GeO2 (P41212): theory against experiment

Lattice constant a. Calculations give 4.842 Å with DFT (LDA). Measurements give 4.99 Å (α-cristobalite type).

Lattice constant c. Calculations give 7.059 Å with DFT (LDA). Experiment gives 7.06 Å (α-cristobalite type).